First-principles data

Task: estimate the RPBE result for the (001) surface of scheelite-type SrMoO4 in I41/a (12.2 Å film) (remark: doubtful: it includes the strain energy of another functional's geometry).
Answer: surface energy 0.2 J/m2

Task: estimate the LDA result for trigonal Hg2SSe (11-20) in P3m1, #156 (thickness t = 4.3 Å) (remark: doubtful: it includes the strain energy of another functional's geometry).
Answer: surface energy 0.2 J/m2